compound; method; remark; density [g/cm³]; Young's modulus [GPa]; mean coordination of the cations; mean bond length [Å]; formation energy [eV/atom]
amorphous Si60Ca20Zr20 oxide; r2SCAN+rVV10; a learned potential made the glass; 3.105; 76.6; 4.82; 1.942; -3.19